transition-state theory on r2SCAN+rVV10 predicts that the reaction Si-N + H2S → Si-SH + H-N of one molecule with one Si-N bond in hydrogenated amorphous silicon carbonitride (SiCN:H) with 39% H (modelled as Si36N22C28H54) (at one 1.81 Å bond picked as typical, with the attacked Si bonded to 1 H, 1 N and 2 C, and the leaving N to 3 Si at angles of 109° and 123° to the bond) (remark: not checked against measurements; the glass is a bond-switching model; may be several orders of magnitude too high; no tunnelling or back reaction) has a log₁₀ of the elementary-step rate constant in s⁻¹ once the molecule has reached the bond, at 25 °C of -7.2. transition-state theory on r2SCAN-D4//PBE0-D3(BJ) with Lindemann falloff gives the gas-phase reaction Zn(C2H5)(dmap) → Zn(C2H5)(CH3) + CH3N(CH3)CH2CHO (dmap: 1-dimethylamino-2-propoxide) (remark: the same calculation in ωB97M-V missed its lab check on main-group rates) a log10 of the first-order rate constant in s⁻¹ at 300 °C under 100 Pa of N2 of -3.3. r2SCAN+rVV10 + harmonic transition-state theory on rescaled rev-vdW-DF2 geometries and vibrations gives outward diffusion of N at the Si-terminated MnP-type RhSi(011) surface (axes b < a < c, 1.3 N atoms/nm², from its most stable site 2.15 to 4.3 Å deep to that up to 2.15 Å deep) (remark: not checked against measurements; a whole plane shifted sideways, so it may depend on the slab's size) a log10 k (k in s⁻¹) at 200 °C of 0.1, a log10 k (k in s⁻¹) at 300 °C of 2.4 and a log10 k (k in s⁻¹) at 400 °C of 4.0. transition-state theory on r2SCAN+rVV10 gives the reaction Hf-O + H2O → Hf-OH + H-O of one molecule with one Hf-O bond in HfAl2O5 glass (one site picked for a low TS, d(Hf–O) = 2.07 Å, CN(attacked Hf) = 7 O, CN(leaving O) = 2 Al + 1 Hf, angles to the bond at O = 103°, 104°) (remark: not checked against measurements; a learned potential made the glass; other bonds change too; may be several orders of magnitude too high; the search is unsure in glasses with a metal; the attacked bond doesn't fully break; no tunnelling or back reaction) a log₁₀ of the elementary-step rate constant in s⁻¹ once the molecule has reached the bond, at 25 °C of 7.5. BEEF-vdW + harmonic transition-state theory on rescaled rev-vdW-DF2 geometries and vibrations gives migration of atomic boron into the Mo(321) stepped surface (B areal density 1.8 nm⁻², from the energetically preferred site in the top 2.15 Å to that 2.15–4.3 Å below the surface) (remark: not checked against measurements) a log10 k (k in s⁻¹) at 200 °C of -6.7, a log10 k (k in s⁻¹) at 300 °C of -3.2 and a log10 k (k in s⁻¹) at 400 °C of -0.8. RPBE + harmonic transition-state theory on rescaled rev-vdW-DF2 geometries and vibrations predicts that outward diffusion of O at the stepped Ir(211) surface (the most weakly bound atom of an adsorbed layer of 9.6 O atoms/nm² (7 per cell), with the others left on the surface, from its most stable site up to 2.15 Å deep to that on the surface) (remark: not checked against measurements; metastable, as a structure with another adatom moved lies lower; rough, as the saddle is mainly a motion of other atoms; the saddle leads to a state with another adatom moved) has a log10 k (k in s⁻¹) at 200 °C of 12.8, a log10 k (k in s⁻¹) at 300 °C of 12.9 and a log10 k (k in s⁻¹) at 400 °C of 12.9. transition-state theory on ωB97M-V//PBE0-D3(BJ) with Lindemann falloff gives the gas-phase reaction NHCHCHNH → NHCHCN + H2 (remark: this method missed its lab check on main-group rates) a log10 of the first-order rate constant in s⁻¹ at 300 °C under 100 Pa of N2 of -23.2. transition-state theory on ωB97M-V//PBE0-D3(BJ) with Lindemann falloff gives the gas-phase reaction AlH2(CH3) → AlH(CH2) + H2 (remark: this method missed its lab check on main-group rates) a log10 of the first-order rate constant in s⁻¹ at 300 °C under 100 Pa of N2 of -14.5.